First-principles data

Q: What does r²SCAN ΔSCF on r²SCAN+rVV10 geometries give for a Br atom (bonded to 3 Pt of the surface) of reacted HBr (split into Br (on Pt) and H (on Pt)) on clean Pt(111) surface (adsorbed at a surface density of 0.94 × 10¹⁴ per cm²) (remark: other products may be lower)?
A: The binding energy of the Br 3d5/2 photoemission line (zero at the Fermi level, calibrated using one measured line) is 68.94 eV.